First-principles data

the surface reaction Ni(CH₂CHCH₂)₂* → Ni(CH₂CHCH₂)(CH₂CCH₂)* + H* over Si-terminated NiSi₂(111) with a preadsorbed H density of 7.8 per nm² (surface cell area 1.15 nm²) was studied in optB88-vdW//rev-vdW-DF2 (remark: the same calculation in rev-vdW-DF2 missed its lab check on clean surfaces' barriers; the layer rearranges into a higher form than its reference, and a lower one may exist; the barrier may be too low, as DFT didn't follow the whole path), where its activation barrier from the adsorbed reactant equals 1.49 eV, its energy of the transition state relative to the gas-phase reactant equals -0.04 eV and its energy of the transition state less that on the clean surface, both relative to the gas equals 1.49 eV.
Within RPBE//rev-vdW-DF2, the elementary step SiHCl₃* → SiCl₃* + H* on CoSi₂(111) (Si termination) with acac pre-adsorbed at 3.4 per nm² (1.49 nm² cell, acac: acetylacetonate) (remark: the layer rearranges into a lower form than its reference; the layer has a lower arrangement that the search missed; counts from the reactant's rearranged layer; the barrier may be too low, as DFT didn't follow the whole path; a lower path may have been missed; the reactant is unbound in this method, so this means little) is found to have an activation barrier from the adsorbed reactant of 2.98 eV.
the reaction Ru(tmm)(CO)* → Ru(tmm)* + CO* on Al/Ru-terminated RuAl(110) (tmm: trimethylenemethane) was studied in optB88-vdW//rev-vdW-DF2 (remark: the same calculation in rev-vdW-DF2 missed its lab check), where its activation barrier from the adsorbed reactant equals 0.26 eV.
O₂_ad → 2 O_ad on Ir(211) with a preadsorbed O layer of 9.1 atoms nm⁻² (surface cell area 1.09 nm²) was studied in RPBE//rev-vdW-DF2 (remark: the layer rearranges into a higher form than its reference, and a lower one may exist; the layer has a lower arrangement that the search missed; the search may have missed a lower arrangement of the layer), where its activation barrier from the adsorbed reactant equals 0.23 eV and its reverse activation barrier from the separately adsorbed products equals 1.47 eV.
CH₃C(CH₂)NH₂* → CH₂C(CH₂)NH₂* + H* on the Ni/Si-terminated NiSi(010) surface (lattice parameters b < a < c) was studied in r2SCAN+rVV10//rev-vdW-DF2 (remark: the same calculation in rev-vdW-DF2 missed its lab check; a much lower path may exist), where its activation barrier from the adsorbed reactant equals 1.67 eV and its energy of the transition state relative to the gas-phase reactant equals -1.15 eV.
Within RPBE//rev-vdW-DF2, the reaction Ru(PhEt)(chd)* → Ru(cyclo[C(CHCH3)CHCHCHCHCH])(chd)* + H* on Ru(0001) precovered with 7.5 CO per nm² (1.59 nm² cell, PhEt: ethylbenzene, chd: 1,3-cyclohexadiene) (remark: the barrier may be too high, as the path starts above the reactants' lowest state; the reactant is unbound in this method, so this means little) is found to have an activation barrier from the adsorbed reactant of 0.91 eV.
Within optB88-vdW//rev-vdW-DF2, *CH₃CH₂I → *CH₃CHI + *H on Mo(110) predosed with iodine to 5.3 atoms nm⁻² (surface cell area 1.12 nm²) (remark: the same calculation in rev-vdW-DF2 missed its lab check on clean surfaces' barriers; the barrier may be too high, as the path starts above the reactants' lowest state; the layer rearranges into a higher form than its reference, and a lower one may exist) is found to have an activation barrier from the adsorbed reactant of 1.30 eV and an energy of the transition state relative to the gas-phase reactant of 0.52 eV.
the reaction SiH3CH3* → CH3* + SiH3* on Si-terminated MnP-type RhSi(011) (axes b < a < c) precovered with 4.4 CH2CHCH2 per nm² (surface cell area 1.58 nm²) was studied in optB88-vdW//rev-vdW-DF2 (remark: the same calculation in rev-vdW-DF2 missed its lab check on clean surfaces' barriers; the barrier may be too high, as the path starts above the reactants' lowest state; the layer rearranges into a higher form than its reference, and a lower one may exist), where its activation barrier from the adsorbed reactant equals 4.54 eV and its energy of the transition state relative to the gas-phase reactant equals 4.13 eV.
Within RPBE//rev-vdW-DF2, the reaction Si₃H₈* → SiH₃SiH₂* + SiH₃* on Si-terminated Mo₃Si(110) whose surface already holds 3.0 CO per nm² (surface cell area 1.35 nm²) (remark: it may split as it lands) is found to have an activation barrier from the adsorbed reactant of 0.39 eV.
the reaction IrCl(CO)3* → Ir(CO)3* + Cl* on Si-terminated IrSi(011) (axes b < a < c) precovered with 7.6 Cl per nm² (1.57 nm² cell) was studied in optB88-vdW//rev-vdW-DF2 (remark: the same calculation in rev-vdW-DF2 missed its lab check on clean surfaces' barriers; a bond is so stretched that an adsorbate may be little more than its pieces; the layer rearranges into a higher form than its reference, and a lower one may exist; an adsorbed state may be short-lived; it may split as it lands; the barrier may be far too high, as the path may not begin at the reactant's lowest pose), where its activation barrier from the adsorbed reactant equals 0.91 eV.
Within r2SCAN+rVV10//rev-vdW-DF2, the reaction Rh(cod)(Cp)* → Rh(cyclo[CH2CH2CHCHCH2CHCHCH])(Cp)* + H* on Rh(111) precovered with 7.6 CO per nm² (1.57 nm² cell, cod: 1,5-cyclooctadiene) (remark: the same calculation in rev-vdW-DF2 missed its lab check on clean surfaces' barriers; the barrier may be too high, as the path starts above the reactants' lowest state; the slab's lower magnetic state isn't used) is found to have an activation barrier from the adsorbed reactant of 1.28 eV and an energy of the transition state less that on the clean surface, both relative to the gas of -0.62 eV.
the decomposition of TiCl₄* into TiCl₃* and Cl* over Si-terminated C54 TiSi₂(111) with CH₃ preadsorbed at 8.8 × 10¹⁴ cm⁻² (surface cell area 1.36 nm²) was studied in rev-vdW-DF2 (remark: this method missed its lab check on clean surfaces' barriers; the surface itself rearranges; an adsorbed state may be short-lived; may include a further rebuilding of the surface), where its activation barrier from the adsorbed reactant equals 1.65 eV.
the MoSi₂(110) surface step SiBr₃N(CH₃)₂(a) → SiBr₂N(CH₃)₂(a) + Br(a) (tetragonal phase, Mo/Si-terminated) was studied in r2SCAN+rVV10//rev-vdW-DF2 (remark: the same calculation in rev-vdW-DF2 missed its lab check; an adsorbate has partly split; further bonds break past the saddle), where its activation barrier from the adsorbed reactant equals 0.14 eV.
Br elimination from adsorbed SiBrI₂ to adsorbed SiI₂ on Si-terminated ZrSi₂(021) (lattice axes c < a < b) was studied in r2SCAN+rVV10//rev-vdW-DF2 (remark: the same calculation in rev-vdW-DF2 missed its lab check), where its activation barrier from the adsorbed reactant equals 0.65 eV.
dissociation of adsorbed Al(CH₃)₂Cl into Al(CH₃)₂* and Cl* on the Al/Sc-terminated (111) surface of Al₃Sc at a Cp precoverage of 3.0 nm⁻² (surface cell area 2.03 nm²) was studied in optB88-vdW//rev-vdW-DF2 (remark: the same calculation in rev-vdW-DF2 missed its lab check on clean surfaces' barriers; the surface itself rearranges; the saddle has no imaginary mode on a rigid slab; may include a further rebuilding of the surface), where its activation barrier from the adsorbed reactant equals 0.37 eV.
surface decomposition of AlH₃Cl* to AlH₂Cl* + H* on the Al termination of NiAl(100) was studied in optB88-vdW//rev-vdW-DF2 (remark: the same calculation in rev-vdW-DF2 missed its lab check), where its activation barrier from the adsorbed reactant equals 0.26 eV.
Within RPBE//rev-vdW-DF2, the reaction Pt(CH3)2(cod)* → Pt(CH3)(cod)* + CH3* on Pt(111) (cod: 1,5-cyclooctadiene) (remark: it probably has a faster way to split; the reactant is unbound in this method, so this means little) is found to have an activation barrier from the adsorbed reactant of 0.66 eV.
Within RPBE//rev-vdW-DF2, the reaction SiH2I2* → SiHI2* + H* on Co/Si-terminated CoSi(100) precovered with 20.5 Co per nm² (1.17 nm² cell) (remark: an adsorbed state may be short-lived; it may split as it lands; the saddle is mainly another motion than the bond's breaking; further bonds break past the saddle) is found to have an activation barrier from the adsorbed reactant of 0.18 eV.
Within RPBE//rev-vdW-DF2, the reaction HfH(cyclo[CCHCHCHCH])Cp(NH)Cl* → HfH(cyclo[CCHCHCHCH])Cp(NH)* + Cl* on Hf/N-terminated HfN(100) is found to have an activation barrier from the adsorbed reactant of 0.13 eV.
the reaction Cu(CH₃CH(CH₂)CH₃)* → Cu* + CH₃CH(CH₂)CH₃* on Al/Cu-terminated θ-CuAl₂(101) was studied in rev-vdW-DF2 (remark: this method missed its lab check; a bond is so stretched that an adsorbate may be little more than its pieces; the surface itself rearranges; only an estimate, as no saddle converged; the top lies below the separated reactants or products), where its activation barrier from the adsorbed reactant equals -0.01 eV.
the dissociation of adsorbed CH₃CH into adsorbed CH₃ and CH on the Al-terminated Ni₂Al₃(101̄1) surface was studied in optB88-vdW//rev-vdW-DF2 (remark: the same calculation in rev-vdW-DF2 missed its lab check), where its activation barrier from the adsorbed reactant equals 1.55 eV.
Within RPBE//rev-vdW-DF2, the reaction CN* → C* + N* on Al-terminated D023-ZrAl3(110) is found to have an activation barrier from the adsorbed reactant of 1.69 eV.
Within rev-vdW-DF2, the decomposition of CH₃CHCH₂* to CH₃CHCH* and H* on the Sc/Si-terminated (010) surface of ScSi indexed with c < a < b (remark: this method missed its lab check) is found to have an activation barrier from the adsorbed reactant of 0.83 eV and an energy of the transition state relative to the gas-phase reactant of 0.02 eV.